formula; space group; theory; result
K2Mn3F8; C2/m; r2SCAN+U; "occupation n_3p per K atom 6.0; barycentre of the filled part of the K 3p band referenced to the valence band edge Ev -12.23 eV; occupation n_3d per Mn atom 5.1; barycentre of the filled part of the Mn 3d band referenced to the valence band edge Ev -2.07 eV; occupation n_2p per F atom 5.7; barycentre of the filled part of the F 2p band referenced to the valence band edge Ev -4.39 eV"
Rb3LaF6; C2/m; r2SCAN; "occupation n_2p per F atom 5.7; barycentre of the filled part of the F 2p band referenced to the valence band edge Ev -0.69 eV"
CuZnGe2O6; C2/c; r2SCAN+U; "occupation n_4p per Ge atom 1.0; barycentre of the filled part of the Ge 4p band referenced to the valence band edge Ev -4.76 eV; occupation n_2p per O atom 5.1; barycentre of the filled part of the O 2p band referenced to the valence band edge Ev -3.11 eV"
LiIn5I6; C2/m; r2SCAN+rVV10; "occupation n_5s per In atom 1.8; barycentre of the filled part of the In 5s band referenced to the valence band edge Ev -3.39 eV; occupation n_5p per In atom 1.1; occupation n_5p per I atom 5.3; barycentre of the filled part of the I 5p band referenced to the valence band edge Ev -2.56 eV"
Ag3Zn4Ga2; P3m1; r2SCAN; "occupation n_4d per Ag atom 9.8; centre of gravity of the occupied Ag 4d states with respect to the Fermi energy -5.34 eV; occupation n_3d per Zn atom 10; centre of gravity of the occupied Zn 3d states with respect to the Fermi energy -7.70 eV; occupation n_4s per Ga atom 1.3; centre of gravity of the occupied Ga 4s states with respect to the Fermi energy -5.95 eV"
La(OH)Br2; P21/m; r2SCAN+rVV10; "occupation n_5d per La atom 1.2; barycentre of the filled part of the La 5d band referenced to the valence band edge Ev -2.20 eV; occupation n_4f per La atom 0.2; barycentre of the filled part of the La 4f band referenced to the valence band edge Ev -1.49 eV; occupation n_2p per O atom 4.8; barycentre of the filled part of the O 2p band referenced to the valence band edge Ev -2.66 eV"
OsCl2F3; P-1; r2SCAN+rVV10; "occupation n_5d per Os atom 5.4; barycentre of the filled part of the Os 5d band referenced to the valence band edge Ev -4.10 eV; occupation n_3p per Cl atom 5.2; barycentre of the filled part of the Cl 3p band referenced to the valence band edge Ev -2.44 eV; occupation n_2p per F atom 5.5; barycentre of the filled part of the F 2p band referenced to the valence band edge Ev -4.51 eV"
VW6Mo; Cmmm; r2SCAN; "occupation n_3d per V atom 3.9; centre of gravity of the occupied V 3d states with respect to the Fermi energy -1.98 eV; occupation n_5d per W atom 4.9; centre of gravity of the occupied W 5d states with respect to the Fermi energy -3.00 eV; occupation n_4d per Mo atom 5.2; centre of gravity of the occupied Mo 4d states with respect to the Fermi energy -3.04 eV"
RuSbO4; I41md; r2SCAN; "occupation n_4d per Ru atom 6.2; barycentre of the filled part of the Ru 4d band referenced to the valence band edge Ev -2.64 eV; occupation n_5s per Sb atom 0.8; barycentre of the filled part of the Sb 5s band referenced to the valence band edge Ev -9.92 eV; occupation n_5p per Sb atom 1.1; barycentre of the filled part of the Sb 5p band referenced to the valence band edge Ev -7.38 eV"
CeOBr2; P21/m; r2SCAN+rVV10; "occupation n_5d per Ce atom 1.5; barycentre of the filled part of the Ce 5d band referenced to the valence band edge Ev -2.79 eV; occupation n_4f per Ce atom 0.9; barycentre of the filled part of the Ce 4f band referenced to the valence band edge Ev -1.40 eV; occupation n_2p per O atom 4.5; barycentre of the filled part of the O 2p band referenced to the valence band edge Ev -2.70 eV"
La2CuAg3; Fmmm; r2SCAN; "occupation n_4d per Ag atom 9.8; centre of gravity of the occupied Ag 4d states with respect to the Fermi energy -5.21 eV"
C13H6HgN4OS2; C2/c; r2SCAN+rVV10; "occupation n_2p per N atom 3.5; barycentre of the filled part of the N 2p band referenced to the valence band edge Ev -3.15 eV; occupation n_1s per H atom 0.7; barycentre of the filled part of the H 1s band referenced to the valence band edge Ev -5.67 eV; occupation n_3p per S atom 4.3; barycentre of the filled part of the S 3p band referenced to the valence band edge Ev -2.46 eV"
SrCaYBiO6; P-1; r2SCAN; "occupation n_2p per O atom 5.1; barycentre of the filled part of the O 2p band referenced to the valence band edge Ev -1.27 eV"
C9H3F5O2; P-1; r2SCAN+rVV10; "occupation n_2p per F atom 5.2; barycentre of the filled part of the F 2p band referenced to the valence band edge Ev -6.22 eV"
CeMoO4Br; Pc; r2SCAN+U; "occupation n_2p per O atom 4.7; barycentre of the filled part of the O 2p band referenced to the valence band edge Ev -4.40 eV; occupation n_4p per Br atom 5.4; barycentre of the filled part of the Br 4p band referenced to the valence band edge Ev -2.41 eV"
Ag4IBrCl2; I-4; r2SCAN+rVV10; "occupation n_4d per Ag atom 9.9; barycentre of the filled part of the Ag 4d band referenced to the valence band edge Ev -2.46 eV; occupation n_5p per I atom 5.4; barycentre of the filled part of the I 5p band referenced to the valence band edge Ev -2.38 eV; occupation n_4p per Br atom 5.6; barycentre of the filled part of the Br 4p band referenced to the valence band edge Ev -2.96 eV"
BaCa; Fd-3m; r2SCAN; "occupation n_5p per Ba atom 6.0; centre of gravity of the occupied Ba 5p states with respect to the Fermi energy -14.61 eV"
La2FeGe3; Fmmm; r2SCAN; "occupation n_5d per La atom 2.1; centre of gravity of the occupied La 5d states with respect to the Fermi energy -2.26 eV; occupation n_4f per La atom 0.2; centre of gravity of the occupied La 4f states with respect to the Fermi energy -1.54 eV; occupation n_3d per Fe atom 6.7; centre of gravity of the occupied Fe 3d states with respect to the Fermi energy -2.47 eV"
ordered Mg1.5Zn4.5Cu; Immm; r2SCAN; "occupation n_3d per Cu atom 9.8; centre of gravity of the occupied Cu 3d states with respect to the Fermi energy -3.51 eV; occupation n_3d per Zn atom 10; centre of gravity of the occupied Zn 3d states with respect to the Fermi energy -7.73 eV"
Rb2CuPu3O12; P-1; r2SCAN+U; "occupation n_5f per Pu atom 4.8; barycentre of the filled part of the Pu 5f band referenced to the valence band edge Ev -2.31 eV; occupation n_2p per O atom 4.5; barycentre of the filled part of the O 2p band referenced to the valence band edge Ev -2.92 eV"
La2ScAgO; P4/mmm; r2SCAN; "occupation n_5d per La atom 2.3; centre of gravity of the occupied La 5d states with respect to the Fermi energy -1.57 eV; occupation n_4f per La atom 0.1; centre of gravity of the occupied La 4f states with respect to the Fermi energy -2.13 eV; occupation n_3d per Sc atom 1.6; centre of gravity of the occupied Sc 3d states with respect to the Fermi energy -1.89 eV"
TaNi4Al3; R-3m; r2SCAN; "occupation n_5d per Ta atom 4.1; centre of gravity of the occupied Ta 5d states with respect to the Fermi energy -3.39 eV; occupation n_3d per Ni atom 8.9; centre of gravity of the occupied Ni 3d states with respect to the Fermi energy -2.52 eV; occupation n_3p per Al atom 2.5; centre of gravity of the occupied Al 3p states with respect to the Fermi energy -4.32 eV"
ScFeB4; Pbam; r2SCAN; "occupation n_3d per Sc atom 1.8; centre of gravity of the occupied Sc 3d states with respect to the Fermi energy -3.75 eV; occupation n_3d per Fe atom 6.8; centre of gravity of the occupied Fe 3d states with respect to the Fermi energy -2.32 eV; occupation n_2p per B atom 2.6; centre of gravity of the occupied B 2p states with respect to the Fermi energy -5.09 eV"
BaCdO2; Pnma; r2SCAN; "occupation n_5p per Ba atom 5.9; barycentre of the filled part of the Ba 5p band referenced to the valence band edge Ev -11.07 eV; occupation n_4d per Cd atom 9.9; barycentre of the filled part of the Cd 4d band referenced to the valence band edge Ev -7.01 eV; occupation n_2p per O atom 5.4; barycentre of the filled part of the O 2p band referenced to the valence band edge Ev -1.61 eV"